DFT results

When a-Y₂O₃/a-SiO₂ interface with a nearby oxygen vacancy (1.3 Å into the amorphous Y2O3 from interface 1, total charge 0, reaction: among the atoms of the O vacancy + H2, a step that breaks Y-O, Y-H, Y-O and Y-H and forms Y-H, Y-O, Y-H and Y-H) is calculated with RPBE (remark: one path at one site in one model; an end point may not be fully relaxed; the path dips below its end; not checked against measurements), the energy of the final state relative to the neutral site alone and H2 in the gas is -1.24 eV.
We ran r2SCAN on an O vacancy near the interface of HfO2 on Si(001) (6.5 Å into the amorphous HfO2 from interface 1, the upper (001) face of Si against HfO2, total charge 0, reaction: the O vacancy + H2 → 2 H on its cations) (remark: one path at one site in one model; the H2 is bound to the site; not checked against measurements) and found that its energy of the final state relative to the neutral site alone and H2 in the gas is -1.31 eV.